Computed values

C2NbSc [R-3m], -3% (11-20) biaxial strain, out-of-plane dimension fixed / PET-OMat-S (machine-learned potential) / E_strained − E_unstrained 38.41 meV/atom / ⟨σ_∥⟩ (tension positive) -18.38 GPa